Q: What does r2SCAN+rVV10 give for glassy Si0.2C0.637N0.163:H (20 at.% H, 2.572 g/cm3) (remark: a learned potential made the glass; the alloy has partly unmixed; this method failed its lab check; its conductivities tend to be low)?
A: The κAF at 100 K is 0.435 W/(m K), the κAF at 150 K is 0.720 W/(m K), the κAF at 200 K is 0.954 W/(m K), the κAF at 250 K is 1.14 W/(m K), the κAF at 400 K is 1.47 W/(m K) and the κAF at 500 K is 1.60 W/(m K).

Q: What does r2SCAN+rVV10 give for glassy TaZrSiOx (Ta:Zr:Si = 74:21:5) (remark: a learned potential made the glass; this method failed its lab check; its conductivities tend to be low)?
A: The κAF at 100 K is 0.357 W/(m K), the κAF at 150 K is 0.479 W/(m K), the κAF at 200 K is 0.566 W/(m K), the κAF at 250 K is 0.631 W/(m K), the κAF at 400 K is 0.744 W/(m K) and the κAF at 500 K is 0.782 W/(m K).